DFT-PBEsol run on SrPd2P4 (strontium palladium phosphide), (100) film, approximately 10 Å thick, indexed in the ordered unit cell, with Sb on the outermost P sites finished: work function Φ = 4.03 eV
DFT-PBEsol run on chalcopyrite zinc silicon diarsenide finished: C44 = 57.84 GPa, Poisson's ratio (Hill) = 0.254, polycrystalline longitudinal sound velocity = 5.330 km s⁻¹, polycrystalline shear wave velocity = 3.059 km s⁻¹, ΘD (elastic) = 364.5 K; vs measured: Debye temperature 346.6 K (calorimetric, T to 0 K, heat capacity)
rev-vdW-DF2 run on Li4TeO5 in P-1, Mg substituting for Li (site 2 of 5), 1 in 16 (remark: doubtful: it includes the strain energy of another functional's geometry) finished: substitution energy = -0.94 eV
DFT-r2SCAN run on orthorhombic intermetallic Nb3Pd(010) surface in Cmmm, #65, 4.4 Å thick layer finished: surface formation energy = 2.16 J/m2
r2SCAN+rVV10 run on HgRhF6 in R-3, neutral Hg vacancy, 32-atom cell, from the pure elements finished: E_f = 3.15 eV
r2SCAN+D3(BJ)-ATM run on scandium(III) iodide (ScI3), Y atom occupying a Sc lattice site in a sheet, 1 out of 8 finished: substitution energy = -0.75 eV
DFT-r2SCAN run on tetragonal intermetallic Y5Cu4Al in P4/mmm, #123 finished: DOS within ~0.2 eV of EF = 0.568 states/eV per atom
r2SCAN+rVV10 run on orthorhombic TiMnO4 (titanium manganese oxide) in Cccm, #66, neutral vacancy on the Ti sublattice, 36-atom host supercell finished: calculated width of the largest electronic gap close to EF = 0.959 eV, calculated electronic gap between occupied and empty levels = 0.044 eV
PET-MAD-S 1.6+D3(BJ) (machine-learned potential) run on Ga5N2P2As in Imm2, (100) surface, 5.5 Å film finished: surface formation energy = 1.16 J/m2
r2SCAN+rVV10 run on Mg2AgGaSe4 in I-42m, (100) surface, 14.9 Å film finished: surface formation energy = 0.88 J/m2
DFT-HSE06 run on orthorhombic ordered Cd0.375Zn0.625Te in Pmm2, #25, I atom occupying a Te lattice site (site 5 of 6), 1 out of 16 (remark: doubtful) finished: substitution energy = 1.48 eV
DFT-PBEsol run on rhombohedral ZrScPSe(11-20) surface in R3m, #160, 3.7 Å thick layer finished: DOS within ~0.2 eV of EF = 0.901 states/eV per atom